crystal, symmetry, system, functional, remark, result
a free-standing (101) film of 8 cation layers cut from polar orthorhombic (Pca21) Hf0.5Zr0.5O2, -, "polar axis c, Hf and Zr in alternate planes, with 2 × (F⁻ added on the positive face and O replaced by F on the negative face) per 37 Å² cell", PBEsol on r2SCAN+rVV10 geometries, not checked against measurements; includes the effect of the field from its faces' net charge; the bare film is only metastable; it may have no barrier to the lower form; only metastable, "energy change relative to the clean slab per surface charge pair added, with HF uptake and H2O release (negative if favourable) -2.563 eV"
pseudomorphic Si0.5Ge0.5 on Si(001), -, Ge atom (bonded to 2 Si at 2.39 to 2.69 Å and 2 Ge at 2.45 to 2.52 Å; 2.1 Å from the defect's centre; 6.6 Å into the Si0.5Ge0.5 from the interface) at a Ge vacancy (charge -2; 7.8 Å into the Si0.5Ge0.5 from the interface) in a stack, HSE06, one small model of the interface, Ge IAO charge (ground state) -0.13 e
"ZnO(10-10) (wurtzite), fluorinated, 11.9 F per square nanometre", -, "Xe atom (in FXe; bonded to F, and to O of the surface) of reacted XeF2 (split into FXe (on O) and F (on Zn)), at a coverage of 0.75/nm²", r2SCAN on r2SCAN+rVV10 geometries, "the surface is metastable, as it has a lower form; other products may be lower; less sure, as electrons probably drifted into a level that the hole pulls down", "Bader atomic charge q(Xe) in the core-hole final state, hole charge counted 1.43 e; increase in the adsorbate's Bader electron population with the core hole (an overestimate of the charge transfer) 0.53"
the aqueous cleavage of the Ge-Ge bond of GeH2(GeH3)-GeH3 (a cluster model of germanium) by HF, -, "6 further explicit waters, etchant at 1 mol/L, direct path with no adduct", PBE0-D3(BJ)/SMD//B3LYP-D4, this method missed its lab check, "Gibbs energy change ΔG for forming the prereaction complex from the separated reactants at 25 °C 23.3 kJ/mol; free-energy level of the transition state relative to the separated reactants, Ge-F bond making with Ge-Ge scission and H transfer, 25 °C 163.4 kJ/mol; Gibbs free energy change from the separated reactants to the product complex at 25 °C 57.7 kJ/mol"
atomic I adsorbed on Ni/Si-terminated NiSi(111) precovered with 1.9 Me-amd per nm², -, "1.54 nm² cell, Me-amd: N,N'-dimethylacetamidinate", optB88-vdW//rev-vdW-DF2, "the same calculation in rev-vdW-DF2 missed its lab check on clean surfaces; the layer rearranges into a higher form than its reference, and a lower one may exist; the search may have missed a lower arrangement of the layer", Ead (negative = bound) -2.84 eV
PF3 adsorbed on the Ru/Si-terminated (110) facet of RuSi with CsCl-type structure at an Si precoverage of 14.4 per nm², -, periodic surface cell of 0.97 square nanometres, r2SCAN+rVV10//rev-vdW-DF2, the same calculation in rev-vdW-DF2 missed its lab check on clean surfaces; an adsorbed state may be short-lived, Ead (negative = bound) -0.27 eV
amorphous In-Ga-O with In:Ga = 1:1, -, "O atom (bonded to 4 In; 2.47 Å from the defect) at an O vacancy (charge +2; the missing O was bonded to 3 In and 1 Ga; nearest metals In at 2.1 Å, Ga at 2.2 Å, In at 2.3 Å, In at 2.6 Å and Ga at 3.4 Å)", r²SCAN, "not checked against measurements; a learned potential made the glass; without the cell's charged background, about 0.2 eV higher per unit of positive charge; with the core hole its sign may differ", O 1s XPS binding energy shift (initial-state approximation) referenced to the mean of all O sites in the defect-free film 0.27 eV; initial-state ΔBE(O 1s) vs. the same atom without the defect 0.62 eV
InP, F-43m, "ordered alloy with Sb on 1 of 8 P sites, neutral In8P7Sb cell of symmetry F-43m, in tension along [111], other stresses relaxed", PBEsol, -, Cauchy stress at 20% tensile strain 7.98 GPa
Pd2Si, "P-62m, No. 189", "vacancy-assisted Mg migration, on the Pd sublattice, in a pair with one Pd vacancy", r²SCAN, "this method missed its lab check; the whole cell distorts, so it may depend on the cell's size", activation energy of diffusion at a fixed vacancy concentration 1.14 eV
a single Ru adatom on Ag(111) under 3% of biaxial tension, -, -, transition-state theory on RPBE with r2SCAN+rVV10's prefactor, "not checked against measurements; only a scale, as the barrier is under 3 kT", site-to-site jump frequency per path along the easiest direction at 25 °C 7.8e+11 s⁻¹; site-to-site jump frequency per path along the easiest direction at 100 °C 9.1e+11 s⁻¹; site-to-site jump frequency per path along the easiest direction at 250 °C 1.1e+12 s⁻¹; site-to-site jump frequency per path along the easiest direction at 400 °C 1.2e+12 s⁻¹
clean RuAl(110), -, "ordered monolayer of the alcohol C18H38O (R-OH → RO* + ½ H2, R = octadecyl)", r2SCAN+rVV10 on rev-vdW-DF2 geometries, "not checked against measurements; r2SCAN+rVV10's magnetism here may be an artefact; a small difference, which magnifies errors", "ΔE per added molecule (3.19 → 3.99 molecules/nm², ΔE < 0 favorable) -2.9 eV; ΔE per added molecule (3.99 → 5.32 molecules/nm², ΔE < 0 favorable) -2.5 eV"
CH3CH2I* → CH2CH2I* + H* on EtCp-precovered Rh(111) (1.9 EtCp/nm²), -, periodic surface cell of 1.57 square nanometres, optB88-vdW//rev-vdW-DF2, "the same calculation in rev-vdW-DF2 missed its lab check on clean surfaces' barriers; the barrier may be too high, as the path starts above the reactants' lowest state; any barrier to entering the layer is left out; only an estimate, as no saddle converged; a reactant or product has no intact minimum; further bonds break past the saddle", "Ea,app (from the gas-phase reactant) -0.07 eV"